Simulation summary

[DFT-r2SCAN] cubic BAs [F-43m], Mn migration by the interstitial mechanism, path: the lowest for long-range travel, charge 0 (remark: not checked against measurements): lowest eigenvalue of the saddle-point elastic dipole tensor relative to the orientation-averaged ground state (positive for lattice expansion) = -2.4 eV, ΔP2 (ΔP1 ≤ ΔP2 ≤ ΔP3), principal values of the saddle-point elastic dipole minus the orientation-averaged ground-state dipole, positive = expansive = 3.2 eV, ΔP_max, largest principal elastic dipole of the transition state after subtracting the orientation-averaged ground-state dipole (positive for dilatation of the crystal) = 13.9 eV
[a mean-field microkinetic model on r2SCAN+rVV10//rev-vdW-DF2 (worse than guessing on published processes)] thermal ALD of Rh on Rh(211) from [RhCl(PF3)2]2, then H2, doses: 10 Pa for 2 s then 100 Pa for 10 s, with 5 s purges (remark: this model missed its lab check; every site acts as a step edge in the model; the slab's lower magnetic state isn't used; unlimited, CVD-like growth from an endless supply of gas, with solid Rh2P favoured): net Rh deposition per ALD cycle at 400 °C = 1.7 atoms/nm²
[LDA on r2SCAN+rVV10 geometries] TiN/o-HfO₂/TiN stack in short circuit ((001)-oriented Pca2_1 film, Ti-terminated (111) electrodes), 8 cation planes thick, rock-salt TiN strained to fit the film, abrupt single-domain model, polarization counted from cubic fluorite, with 1 O removed for each outermost cation at its top interface, polarized away from the top interface (remark: not checked against measurements): change in the top electron barrier on going from the stoichiometric to the off-stoichiometric interface = 0.16 eV
[rev-vdW-DF2//r2SCAN+rVV10] hydroxylated cubic bixbyite In₂O₃(111) with 3.4 bridging OH groups per nm², reaction O-H* + Ga(NMe2)3 → O-Ga(NMe2)2* + HNMe2 (first ligand exchange), in-plane supercell area 1.78 nm² (remark: not checked against measurements; the path is probably at a poor site): reaction energy from separated reactants to separated products = -1.69 eV, E_rxn with the gaseous product still adsorbed, relative to the separated reactants = -1.66 eV
[DFT-HSE06] monoclinic HfO2 [P21/c], Sn on Hf's site next to interstitial N, charge 0, spin 1/2, about C1 symmetry, nucleus: O with 4 Hf at 2.13 to 2.28 Å, 3.59 Å from the atom with the most spin: smallest-magnitude principal value of the ¹⁷O hyperfine tensor = -2.90 MHz, ¹⁷O HFC principal value Aii (second largest in magnitude) = -2.96 MHz, largest-magnitude principal value of the ¹⁷O hyperfine tensor = -7.25 MHz, core spin-polarisation contribution to A_iso(¹⁷O) = 0.92 MHz
[r2SCAN on HSE06 geometries] alpha-Al₂O₃ [R3̄c], Zr_Al–Hᵢ complex, charge -2, spin 1, about C3 symmetry, nucleus: Al with 6 O at 1.84 to 1.98 Å, 4.77 Å from the atom with the most spin, mean of 3 alike: site spin magnetisation (Voronoi-cell integration) = 0.003 electrons
[HSE06-D3//r2SCAN+rVV10] CO adsorbed on OH-terminated Si(111), with one OH on each top Si atom, adsorbed without dissociation, 0.87/nm² (remark: not checked against measurements; an idealized termination): E_ads (negative for stable adsorption) = -0.25 eV
[ωB97X-D3(BJ)] ligand redistribution Ti(CH₃)₃Br(g) + Al(CH₃)₃(g) → Ti(CH₃)₄(g) + Al(CH₃)₂Br(g): length of the newly formed Ti–C bond in the first product = 2.06 Å, Mayer bond order between the newly bonded Ti and C atoms in the first product = 1.09, Hirshfeld charge of Ti in the first product = 0.56 e, length of the newly formed Al–Br bond in the second product = 2.27 Å, Al-Br Mayer BO (bond formed, product 2) = 1.12, Hirshfeld charge of the aluminum atom in the second product = 0.55 e
[RPBE//r2SCAN+rVV10] MnCl2(10-14), reaction Mn(NMe2)2* → Mn vacancy + Mn(NMe2)2(g) at a top Mn atom (originally bonded to 5 Cl), 1.58 nm² cell (remark: not checked against measurements): E_des(etch product) = 0.94 eV
[DFT-r2SCAN] In-Zn-O in the amorphous phase (In:Zn at. ratio 2:1), H atom (neighbours Zn at 1.67 Å (which has 4 O), In at 1.86 Å (5 O); nearest O at 2.49 and 2.67 Å) at interstitial H (charge -1; as H on metal; nearest metals Zn at 1.7 Å, In at 1.9 Å, In at 2.7 Å, In at 3.1 Å and In at 3.2 Å) (remark: such values missed their lab check, which had only other elements; a learned potential made the glass; usually not the lowest form at this charge): ²H C_Q = 0.065 MHz, EFG asymmetry parameter η = 0.29
[DFT-HSE06] C [Fd-3m], Li on C's site, charge 0, spin 3/2, about C3v symmetry, nucleus: C with 4 C at 1.53 to 1.55 Å, 4.52 Å from the atom with the most spin, mean of 6 alike: isotropic ¹³C hyperfine coupling constant = 8.81 MHz, anisotropic ¹³C HFC A_aniso (A∥ = A_iso + 2A_aniso) = 1.72 MHz, site spin magnetisation (Voronoi-cell integration) = 0.036 electrons, s-orbital spin population in the atom's PAW sphere = 0.004 electrons, p-projected spin magnetization within the atom's PAW sphere = 0.024 electrons
[r2SCAN+rVV10] ferroelectric Pca2_1 Hf₀.₅Zr₀.₅O₂(001) film sandwiched between W(110) electrodes under short-circuit conditions, 8 cation planes thick, ordered alloy, bcc W strained to the oxide's in-plane lattice, abrupt single-domain model, P relative to fluorite (cubic), polarization up, one extra H atom between cation planes 3 and 4 from the bottom, 79 Å² per H, neutral, plane index counted from the interface the polarization points away from (remark: not checked against measurements): change in band position relative to the Fermi level in cation plane 7 on introducing the defect = -0.12 eV, change in band position relative to the Fermi level in cation plane 8 on introducing the defect = 0.00 eV